Computed values

Formula & Space group & Case & Method & Remark & Result \\
\hline
(La, Na) co-doped Ruddlesden-Popper Sr3Ti2O7 (1 La and 1 Na on Sr sites per 2 formula units) & - & lowest arrangement found, stress-free, space group P1, the ideal Ruddlesden-Popper cell's axes a ≤ b & r²SCAN+rVV10 & not checked against measurements; includes local shifts around the defects & mean polar displacement of Ti along a 0.008 Å; mean polar displacement of Ti along b 0.004 Å; mean polar displacement of Ti along c 0.059 Å \\
N vacancy with added H near the interface of pseudomorphic Al0.25Ga0.75N on GaN(0001) & - & interface 1 (Al0.25Ga0.75N on Ga-polar GaN(0001)), 1.6 Å into the GaN & DFT-HSE06 & one site in one model; its depth differs with its charge; this method missed its lab check & isotropic Ga-69 hyperfine coupling of the atom with the most spin (charge state +1) 809.0 MHz \\
amorphous In-Ga-Zn oxide (In:Ga:Zn = 4:2:3) & - & O atom (neighbours Ga at 1.84 Å (which has 3 O), Zn at 1.90 Å (4 O), In at 2.14 Å (5 O); 2.23 Å from the defect) at an O vacancy holding two H (charge 0; as two H on metals; the missing O was bonded to 2 In and 2 Ga; nearest metals Ga at 1.7 Å, Ga at 2.2 Å, In at 2.4 Å, In at 2.4 Å and Zn at 3.6 Å) & HSE06 on r²SCAN geometries & such values missed their lab check; a learned potential made the glass & quadrupole coupling C_Q of ¹⁷O 5.65 MHz; field-gradient asymmetry η 0.14 \\
gas-phase reaction W(NMe2)5 → W(NMe2)4 + NMe2 & - & - & a collision-limit estimate on PBE0-D3(BJ) & not checked against measurements & log10 of an upper bound on the high-pressure rate constant in s⁻¹ (200 °C) -0.2; log10 of an upper bound on the high-pressure rate constant in s⁻¹ (300 °C) 3.2; log10 of an upper bound on the high-pressure rate constant in s⁻¹ (400 °C) 5.7 \\
α-GaN & - & Al-H pair (Al_Ga–H_i), q = -1 & DFT-r2SCAN & such values missed their lab check & initial-state N 1s binding-energy shift from the perfect crystal (mean over 2 atoms 1.9 Å from the defect's centre, the lower in value of 2 sorts there) -0.97 eV; initial-state N 1s binding-energy shift from the perfect crystal (one atom 1.9 Å from the defect's centre, the higher in value of 2 sorts there) -0.72 eV; initial-state N 1s binding-energy shift from the perfect crystal (mean over 2 atoms 2.9 Å from the defect's centre, the lower in value of 2 sorts there) -0.55 eV; initial-state N 1s binding-energy shift from the perfect crystal (one atom 2.9 Å from the defect's centre, the higher in value of 2 sorts there) -0.52 eV; initial-state N 1s binding-energy shift from the perfect crystal (one atom 3.0 Å from the defect's centre) -0.74 eV \\
tBuOH adsorbed on Si0.5Ge0.5(100)-(2×1), with one H on each dimer atom & - & non-dissociative adsorption, θ = 0.82 nm⁻² & HSE06-D3//r²SCAN+rVV10 & not checked against measurements; one random arrangement of the alloy; at best metastable, as a reacted form is lower in r2SCAN+rVV10 & adsorption energy (negative if bound) -0.40 eV \\
freestanding AlN thin film with (100) surfaces and 8 cation layers derived from the Fm-3m rocksalt structure & - & no adsorbates & r²SCAN+rVV10 & not checked against measurements & effective coordination number in cation layer 1 (counted from the surface, mean of both faces) 5.0; effective coordination number in cation layer 2 (counted from the surface, mean of both faces) 6.0; effective coordination number in cation layer 3 (counted from the surface, mean of both faces) 6.0; effective coordination number in cation layer 4 (counted from the surface, mean of both faces) 6.0 \\
SbCl⁻ + Cl dissociation channel of electron attachment to an isolated SbCl2 molecule & - & - & ωB97M-V//ωB97X-D3(BJ) & not checked against measurements & thermochemical threshold energy at 0 K 1.67 eV \\
Si–Si bond hydrolysis by liquid water at the (100)-like Si(OH)F-Si edge site of the H-terminated Si10 cage cluster & - & pure water, 3 explicit water molecules added, direct reaction, no adduct formed & ωB97M-V/C-PCM//B3LYP-D4 & this method missed its lab check & Gibbs energy barrier at 25 °C (largest rise from the reactants or any minimum reached first) 86.9 kJ/mol; log10 of the Eyring rate per bond in s⁻¹ (25 °C, in pure water) -2.4 \\
bare Mo(110) & - & reaction [C4H9S]* + Mo(CO)6 → [C4H9S]Mo(CO)5* + CO at a full inhibitor layer of butanethiol (bound by BuSH → C4H9S* + ½ H2; 5.9 per nm²), 1.54 nm² cell, gas at 10 Pa & transition-state theory on r²SCAN+rVV10 & not checked against measurements; a structure isn't fully relaxed; from a constrained structure, not a true saddle; the final products' energy is unknown; with estimated vibrations & log10 of the net rate per site in s⁻¹, ignoring competing reactions (150 °C) -55.6; log10 of the net rate per site in s⁻¹, ignoring competing reactions (250 °C) -45.4; log10 of the net rate per site in s⁻¹, ignoring competing reactions (350 °C) -38.4 \\
CeO2 & Fm-3m & CaF2-type, under pure shear stress on (111) along [11-2] & RPBE & the same calculation in r2SCAN missed its lab check; in r2SCAN an instability sets in before the peak & ideal shear strength (first peak of the true stress) 9.96 GPa \\
free pair of neutral gallium and bismuth atoms & - & lowest electronic state found, unrestricted calculation & scalar-relativistic r²SCAN & - & expectation value of S² (0.35 Å apart) 2.01; expectation value of S² (0.4 Å apart) 1.00; expectation value of S² (0.45 Å apart) 1.05; expectation value of S² (0.5 Å apart) 1.02; expectation value of S² (0.6 Å apart) 2.01; expectation value of S² (0.7 Å apart) 2.00 \\
zinc-blende InP & F-43m & Fe on In's site, net spin 5 μB at charge 0 and 4 μB at charge -1 & HSE06 + one-dimensional multiphonon theory & this level is far from its measurements; other routes probably dominate; such values missed their lab check badly, and real capture can be far faster & direct multiphonon capture cross-section at 300 K (hole capture at charge -1) 4.7e-20 cm²; direct multiphonon capture cross-section at 150 K (hole capture at charge -1) 3.4e-21 cm²; direct multiphonon capture cross-section at 450 K (hole capture at charge -1) 3.4e-19 cm²; direct multiphonon capture coefficient at 300 K (hole capture at charge -1) 6.6e-13 cm³/s; activation energy of the capture cross-section near 300 K (hole capture at charge -1) 0.12 eV \\
Ru_2 cluster on the clean W-terminated WC(0001) surface & - & most favorable adsorption geometry found, cluster unreacted with the surface & DFT-PBEsol & the same calculation in r2SCAN+rVV10 missed its lab check & binding energy per atom against isolated adatoms (positive if bound) 0.11 eV; energy to detach one atom as an isolated adatom 0.21 eV; energy per atom relative to the bulk metal 0.64 eV; binding energy per atom against free atoms (positive if bound) 7.13 eV \\
bare Ru(0001) & - & O atom (bonded to S, and to Ru of the surface; one of 2 alike) of intact adsorbed SO2, coverage 0.99 per nm² & RPBE ΔSCF on r²SCAN+rVV10 geometries & - & core-level O 1s binding energy (from the Fermi level, calibrated to one measured line) 530.27 eV \\
a-SiO2 with a surface OH coverage of 4.1 per nm² & - & inhibitor layer of pinacolborane (bound by HBpin + H* → BC6H12O2* + H2), surface cell area 1.45 nm², 0.7 molecules nm⁻² & r²SCAN+rVV10 & one patch of a glass that a learned potential made; sensitive to the site; the slab has a lower form; this layer may not form & highest occupied level of the slab (relative to vacuum) -7.28 eV; lowest unoccupied level of the slab (relative to vacuum) -1.76 eV \\
one gold atom on an unsupported 1H-phase MoS2 monolayer with one sulfur vacancy on the upper side & - & - & rev-vdW-DF2 on r²SCAN+rVV10 geometries & not checked against measurements & barrier to pass through the sheet from where it lands (from above) 5.91 eV; barrier to pass through the sheet from where it lands (from below) 3.91 eV \\
gas-phase reaction Sb(NEtMe)3 → SbH(NEtMe)2 + MeN=CHMe & - & - & CCSD(T)//PBE0-D3(BJ) & not checked against measurements & reaction enthalpy at 298 K 88.6 kJ/mol \\
orthorhombic Pca2₁ HfO2 & - & (101) layer biaxially strained by 0% & DFT (LDA) & not checked against measurements & mean static permittivity (at fixed strain) 21.1; static permittivity normal to the film (at fixed strain) 19.9; mean optical permittivity 5.16; static permittivity along the long axis a (at fixed strain) 19.0; static permittivity along b (at fixed strain) 23.5; static permittivity along the polar axis c (at fixed strain) 20.9 \\
surface reaction Rh(CH2CHCH2)3* + O* ⟶ Rh(CH2CHCH2)2(CH2CHCH)* + OH* on the Rh(211) slab & - & - & rev-vdW-DF2 & this method puts whole depositions too far uphill & reaction energy (each species adsorbed separately) -0.68 eV \\
Σ25 (534)[11-2] symmetric tilt grain boundary in CsCl-type IrAl & - & - & DFT-r2SCAN & - & shortest Al-Al distance 2.47 Å; shortest Al-Ir distance 2.44 Å; shortest Ir-Ir distance 2.57 Å \\
amorphous WO3 with 4.1 OH per nm² (a model of tungsten's native oxide) & - & reaction [C4H12NSi]H* + Hf(NMe2)4 → [C4H12NSi]Hf(NMe2)3* + HNMe2 (Hf(NMe2)4 = tetrakis(dimethylamido)hafnium) at a full inhibitor layer of bis(dimethylamino)dimethylsilane (bound by SiMe2(NMe2)2 + 2 H* → SiC4H13N* + C2H7N; 2.0 per nm²), 1.46 nm² cell, gas at 10 Pa & transition-state theory on optB88-vdW//r²SCAN+rVV10 & not checked against measurements; one patch of a glass that a learned potential made; other bonds change too; the reference layer relaxed to a lower form; with estimated vibrations & Arrhenius activation energy of desorption of the gaseous product (250 °C) 0.80 eV; log10 of the rate constant of desorption of the gaseous product in s⁻¹ (250 °C) 9.4 \\
IrSi(011) (axes b < a < c), Si-terminated, with an atomic O adlayer & - & surface cell area 1.57 nm² & optB88-vdW//rev-vdW-DF2 & not checked against measurements; lies above a mixture of thinner and denser layers in rev-vdW-DF2 & mean formation energy per adsorbate (2.5 per nm², against O2(g)) -2.27 eV \\
gas-phase oxidative addition Pt(CH3)2(cod) + H2 → PtH2(CH3)2(cod) & - & cod: 1,5-cyclooctadiene & ωB97M-V//ωB97X-D3(BJ) & this method missed its lab check on transition metals' reaction enthalpies; the path may end in a higher isomer of the product & reaction enthalpy at 298 K 60.5 kJ/mol; Gibbs energy of reaction at 100 °C and 1 bar 108.4 kJ/mol; Gibbs energy of reaction at 200 °C and 1 bar 121.8 kJ/mol; Gibbs energy of reaction at 300 °C and 1 bar 135.5 kJ/mol; Gibbs energy of reaction at 400 °C and 1 bar 149.2 kJ/mol \\
Hf2SnC MAX phase & P63/mmc & r2SCAN structure & r²SCAN+SOC + Boltzmann transport with a constant mean free path & the same calculation in r2SCAN missed its lab check & apparent carrier density from the size of the mean Hall coefficient at 295 K 3.09 ×10²² cm⁻³; Hall mobility at 295 K per nm of mean free path 1.41 cm²/(V s) \\
all-amorphous HfO2-on-In2O3 stack & - & mean line of the regular Hf atoms inside the amorphous HfO2 in a stack & HSE06 ΔSCF & one small model of the interface & difference of the Hf 4f binding energy from that of gaseous HfF4 (the solid's counted from the valence band maximum of amorphous In2O3, and the gas's from the vacuum level) -11.40 eV \\
the aqueous equilibrium [ZrCl2(OH)2(H2O)2] ⇌ [ZrCl2(OH)3(H2O)]⁻ + H⁺ & - & - & ωB97M-V/SMD//B3LYP-D4 with 12 explicit outer waters plus a DLPNO-CCSD(T) correction found without them & the same calculation in ωB97M-V/SMD missed its lab check; the method's mean absolute error on like measurements is 1.9 log units & pKa at 25 °C 4.1 \\
a 3-layer stack of WSe2 in AbA BcB AbA stacking & - & sites lettered from the bottom, anions in capitals & DFT (LDA) & not checked against measurements; the LDA lacks long-range dispersion & interlayer binding energy (per interface) 12.50 meV/Å² \\
aqueous oxidation of the Si-H bond of Si(SiH3)(PH2)(OH)-H (a cluster model of silicon with phosphorus) by H2O2 & - & 3 additional explicit waters, etchant concentration 1 mol L⁻¹, via a stepwise oxidation mechanism, not the lowest route located & DLPNO-CCSD(T)/CBS//B3LYP-D4 plus ωB97M-V/SMD solvation & this method missed its lab check & Gibbs energy barrier at 25 °C (largest rise from the reactants or any minimum reached first) 125.5 kJ/mol \\
TiN(111), with a full layer of O in the places of the next N, and H on one O in three versus methylated amorphous SiO2 (a model of SiOCH), with 2.8 Si-CH3 and 1.4 OH per nm² & - & initial uptake of bis(ethylcyclopentadienyl)ruthenium after the inhibitor acetic acid (100 Pa; a layer with a one-molecule gap in each cell wherever it stays, which leaves SiOCH with none), under 10 Pa of precursor & transition-state theory on rev-vdW-DF2//r²SCAN+rVV10 (no better than guessing on published processes) & this method missed its lab check on sticking probabilities; first steps on ideal surfaces, not a film's selectivity; one patch of a glass that a learned potential made; the slab may have a lower form; this approach missed its lab check on selectivity; uptake on SiOCH may be too high; uptake on oxidised TiN is rough & log10 of the uptake rate on oxidised TiN over that on SiOCH (250 °C) 2.3; log10 of the uptake rate on oxidised TiN over that on SiOCH (350 °C) 1.3 \\
Si-terminated MnP-type RhSi(011) with an adlayer of CH2CHCH2 (axes b < a < c) & - & surface cell area 1.58 nm² & rev-vdW-DF2 & not checked against measurements & mean formation energy per adsorbate (0.6 per nm², against CH4(g) and H2(g)) 2.16 eV; mean formation energy per adsorbate (1.9 per nm², against CH4(g) and H2(g)) 2.20 eV; mean formation energy per adsorbate (2.5 per nm², against CH4(g) and H2(g)) 2.24 eV; mean formation energy per adsorbate (3.8 per nm², against CH4(g) and H2(g)) 2.36 eV; mean formation energy per adsorbate (4.4 per nm², against CH4(g) and H2(g)) 2.40 eV; mean formation energy per adsorbate (5.1 per nm², against CH4(g) and H2(g)) 2.51 eV \\
gaseous Ir(C5Me5)(C2H4)2 & - & name: bis(ethylene)(pentamethylcyclopentadienyl)iridium & B2GP-PLYP-D3(BJ)//ωB97X-D3(BJ) & not checked against measurements; more diffuse functions might bind the anion more; the ion is at best metastable; a dipole-bound anion wouldn't show in this basis & adiabatic electron affinity -0.70 eV \\